Calculated properties

Q: What does DFT (PBEsol) give for Ga5AlP2As4 (space group C2/m)?
A: The bulk modulus is 87 GPa.

Task: estimate the MN15-L result for CoRu (space group P3m1) (remark: doubtful).
Answer: density of states within about 0.4 eV of the Fermi level 0.939 states/eV per atom, spin polarisation near the Fermi level -4.57 % and largest spin moment on one atom 2.090 μB

Q: What does r2SCAN meta-GGA give for Cr substituting for V in TiVO4 (space group Pca21) (12.5% Cr)?
A: The net spin moment of the cell is 9 μB and the largest spin moment on one atom is 2.457 μB.

Task: estimate the HSE06 hybrid DFT result for the (110) surface of TiNb2Cu (space group P4mm) (6.9 Å film).
Answer: density of states within about 0.2 eV of the Fermi level 0.732 states/eV per atom

Q: What does DFT (PBEsol) give for AlRu2Ta3 (space group P4/mmm)?
A: The lowest optical phonon at the zone centre (negative if imaginary) is 72.68 cm⁻¹.

Q: What does PET-OMAD-S (machine-learned potential) give for TiAg2 (space group P6/mmm)?
A: The elastic constant C44 is 20.41 GPa, the Poisson's ratio (Hill average) is 0.351, the longitudinal speed of sound in a polycrystal is 4.399 km/s, the transverse speed of sound in a polycrystal is 2.110 km/s and the elastic Debye temperature is 277.4 K.

Task: estimate the r2SCAN+rVV10 result for I substituting for Se (site 1 of 3) in Mg2Cd3Se5 (space group I-4m2) (1 in 25).
Answer: computed widest gap near the Fermi level 1.733 eV and computed gap between filled and empty levels 0.000 eV

Q: What does r2SCAN meta-GGA give for the point defect Sn_Ga (site 3 of 3) in Ga4PdPt3Ba2 (space group C222) (1-in-12 replacement)?
A: The density of states within about 0.4 eV of the Fermi level is 0.512 states/eV per atom.

Q: What does optPBE-vdW give for V substituting for Hg in β-HgS (space group F-43m) (1 in 27) (remark: doubtful: the moment doesn't fit the electron count, so bands are partly filled on this k-mesh)?
A: The net spin moment of the cell is 2.25 μB and the largest spin moment on one atom is 1.792 μB.

Task: estimate the MACE-MPA-0 (machine-learned potential) result for In3Ca2 (space group Fdd2).
Answer: volume 28.6 Å³/atom

Task: estimate the DFT-LDA result for the (100) surface of In2Ga2S5Se (space group C2) (18.6 Å film) (remark: doubtful: it includes the strain energy of another functional's geometry).
Answer: surface energy 0.40 J/m2

Task: estimate the DFT (PBEsol) result for the point defect Co_Ru in TlRuF6 (space group R-3) (1-in-4 replacement) (remark: doubtful: the moment doesn't fit the electron count, so bands are partly filled on this k-mesh).
Answer: net spin moment of the cell 10.63 μB and largest spin moment on one atom 1.674 μB

Q: What does HSE06 hybrid DFT give for the point defect C_B in Cu2Rh4Sc2B (space group I4/mmm) (1-in-4 replacement)?
A: The substitution energy is 1.26 eV.

Task: estimate the HSE06 hybrid DFT result for AgScTe2O8 (space group Cmmm).
Answer: computed smallest direct gap 0.828 eV

Q: What does SCAN give for the point defect V_Ni^× in Al2ZnNi2 (space group P-3m1) (30-atom simulation cell, with respect to the elemental phases) (remark: doubtful: it includes the strain energy of another functional's geometry)?
A: The formation energy is 1.64 eV.

Task: estimate the r2SCAN meta-GGA result for a (110)-oriented surface of Cu4PdPt5 (space group P4/mmm) (5.8-Å-thick slab) (remark: doubtful).
Answer: density of states within about 0.2 eV of the Fermi level 1.191 states/eV per atom